First-principles data

r2SCAN+rVV10 predicts that La6FeTl2 (P-62m) has a maximum on-site magnetic moment of 2.64 Bohr magnetons, a J_s of 0.00 T, an absolute value of the spin polarization at E_F of 0.00 % and a ferromagnetic stabilization energy relative to the lowest competing magnetic order of -234 meV per magnetic atom.
r2SCAN+rVV10 gives galaxite (MnAl2O4) a maximum on-site magnetic moment of 3.93 Bohr magnetons, a J_s of 0.00 T and a ferromagnetic stabilization energy relative to the lowest competing magnetic order of -42 meV per magnetic atom. Measurements on MnAl2O4 (Fd-3m) find an ordered moment of 3.58 μB (spinel, for Mn, 4.2 K, tetrahedral site, inversion 0.042, not corrected for inversion, neutron diffraction).
DFT (r2SCAN) predicts that Zn2Ni3SbO8 (R-3m) has a maximum on-site magnetic moment of 1.41 Bohr magnetons, a J_s of 0.00 T, an absolute value of the spin polarization at E_F of 0.00 % and a ferromagnetic stabilization energy relative to the lowest competing magnetic order of -8 meV per magnetic atom.
DFT (r2SCAN) predicts that MgFe2Mo2O8Cl2 (C2/m) has a maximum on-site magnetic moment of 3.31 Bohr magnetons, a J_s of 0.00 T and a ferromagnetic stabilization energy relative to the lowest competing magnetic order of -34 meV per magnetic atom.
r2SCAN+U gives CaZnFe2Ti4O12 (Immm) (remark: the magnetic order is undecided) a maximum on-site magnetic moment of 3.42 Bohr magnetons, a J_s of 0.45 T and a ferromagnetic stabilization energy relative to the lowest competing magnetic order of 0.0 meV per magnetic atom.
DFT (r2SCAN) predicts that SrMgCoN2 (C2/m) has a maximum on-site magnetic moment of 1.62 Bohr magnetons, a J_s of 0.00 T and a ferromagnetic stabilization energy relative to the lowest competing magnetic order of -151 meV per magnetic atom.
r2SCAN+U predicts that Li2CrF6 (P42/mnm) (remark: the magnetic order is undecided) has a maximum on-site magnetic moment of 1.64 Bohr magnetons, a J_s of 0.25 T and a ferromagnetic stabilization energy relative to the lowest competing magnetic order of 1 meV per magnetic atom.
r2SCAN+U gives Cr2UO6 (P-31m) a maximum on-site magnetic moment of 2.36 Bohr magnetons, a J_s of 0.00 T and a ferromagnetic stabilization energy relative to the lowest competing magnetic order of -39 meV per magnetic atom.
DFT (r2SCAN) predicts that Er2Fe3Al (R-3m) (remark: 4f moments left out) has a maximum on-site magnetic moment of 2.51 Bohr magnetons, a J_s of 0.00 T, an absolute value of the spin polarization at E_F of 0.00 % and a ferromagnetic stabilization energy relative to the lowest competing magnetic order of -83 meV per magnetic atom.
DFT (r2SCAN) predicts that Fe6Si2B (P-62m) has a maximum on-site magnetic moment of 2.45 Bohr magnetons, a J_s of 1.61 T, an absolute value of the spin polarization at E_F of 47 % and a ferromagnetic stabilization energy relative to the lowest competing magnetic order of 60 meV per magnetic atom.
DFT (r2SCAN) predicts that Y4CdGa3 (Imm2) has a maximum on-site magnetic moment of 0.13 Bohr magnetons, a J_s of 0.06 T, an absolute value of the spin polarization at E_F of 39 % and a ferromagnetic stabilization energy relative to the lowest competing magnetic order of 13 meV per magnetic atom.
DFT (r2SCAN) predicts that MnGa2 (P-1) has a maximum on-site magnetic moment of 3.47 Bohr magnetons, a J_s of 0.00 T, an absolute value of the spin polarization at E_F of 0.00 % and a ferromagnetic stabilization energy relative to the lowest competing magnetic order of -178 meV per magnetic atom.
r2SCAN+rVV10 gives ZrCo3Si2 (C2/m) a maximum on-site magnetic moment of 0.96 Bohr magnetons, a J_s of 0.00 T, an absolute value of the spin polarization at E_F of 0.00 % and a ferromagnetic stabilization energy relative to the lowest competing magnetic order of -13 meV per magnetic atom.
DFT (r2SCAN) gives MnSb3 (Im-3) a maximum on-site magnetic moment of 3.80 Bohr magnetons, a J_s of 0.00 T, an absolute value of the spin polarization at E_F of 0.00 % and a ferromagnetic stabilization energy relative to the lowest competing magnetic order of -16 meV per magnetic atom.
DFT (r2SCAN) gives CsNiI3 (P63/mmc) a maximum on-site magnetic moment of 1.44 Bohr magnetons, a J_s of 0.00 T and a ferromagnetic stabilization energy relative to the lowest competing magnetic order of -11 meV per magnetic atom.
r2SCAN+D4 gives Ti5Ir (Cmmm) a maximum on-site magnetic moment of 0.99 Bohr magnetons, a J_s of 0.00 T, an absolute value of the spin polarization at E_F of 0.00 % and a ferromagnetic stabilization energy relative to the lowest competing magnetic order of -21 meV per magnetic atom.